r2SCAN+rVV10 run on γ-Fe₂WO₆ finished: density = 6.95 g/cm³, energy above competing phases = 12 meV/atom, cohesive energy = 5.91 eV/atom
r2SCAN run on Na₃AuO₂ (Fmmm) finished: magnetic moment = 0.00 μB/atom
r2SCAN run on TaNi₂Be (Fm-3m) finished: bulk modulus = 212 GPa
r2SCAN+U run on Co₃BO₆ (P2₁), non-spin-polarized finished: shear modulus = 150 GPa, Young's modulus = 375 GPa